First-principles data

When Cd substituting for Zn in Cu2ZnSiSe4 in Pmn21 (1 in 4) is calculated with DFT (r2SCAN), the lattice parameter a is 7.805 Å, the b is 6.784 Å, the lattice constant c is 6.481 Å, the mean dopant-site bond length (CN = 4) is 2.641 Å and the change in average atomic volume is 1.513 %. We ran DFT (r2SCAN) on a substitutional Pd impurity at the Ni site (Pd<sub>Ni</sub>) in Y<sub>2</sub>NiAl<sub>4</sub>Si<sub>2</sub> in C2/m, no. 12 (1/4 substitution) and found that its lattice parameter a is 5.827 Å, its b is 5.828 Å, its lattice constant c is 10.05 Å, its mean dopant-site bond length (CN = 8) is 2.506 Å and its change in average atomic volume is 1.243 %. We ran r2SCAN+rVV10 on HfPtSe<sub>2</sub>Te<sub>2</sub> in P-3m1, no. 164 and found that its lattice parameter a is 3.816 Å and its lattice constant c is 12.11 Å. When Ba2MgCu3Sb4 in C222 is calculated with DFT (r2SCAN), the lattice parameter a is 6.678 Å, the b is 6.704 Å and the lattice constant c is 11.15 Å. When Sc<sub>3</sub>CP in Cmcm, no. 63 is calculated with DFT (r2SCAN), the lattice parameter a is 3.522 Å, the b is 11.07 Å, the lattice constant c is 8.531 Å, the density ρ is 3.551 g/cc, the nearest-neighbor distance averaged over all atoms is 2.363 Å and the separation of the closest pair of atoms is 2.258 Å. We ran DFT (r2SCAN) on a substitutional Ni impurity at the Pd site (Ni<sub>Pd</sub>) in V<sub>7</sub>Pd in I4/mmm, no. 139 (1/4 substitution) and found that its lattice parameter a is 4.211 Å, its lattice constant c is 11.93 Å, its mean dopant-site bond length (CN = 8) is 2.568 Å and its change in average atomic volume is -0.961 %. We ran DFT (r2SCAN) on Ta<sub>3</sub>MoGa<sub>2</sub>C<sub>2</sub> in P3m1, no. 156 and found that its lattice parameter a is 3.113 Å, its lattice constant c is 13.31 Å, its density ρ is 11.93 g/cc, its nearest-neighbor distance averaged over all atoms is 2.308 Å and its separation of the closest pair of atoms is 2.116 Å. We ran DFT (r2SCAN) on a substitutional In impurity at the Hg site (In<sub>Hg</sub>) (site 3 of 3) in BeHg<sub>3</sub>S<sub>4</sub> in P1, no. 1 (1/12 substitution) and found that its lattice parameter a is 3.947 Å, its b is 6.954 Å, its lattice constant c is 6.997 Å, its mean dopant-site bond length (CN = 4) is 2.479 Å and its change in average atomic volume is 0.936 %.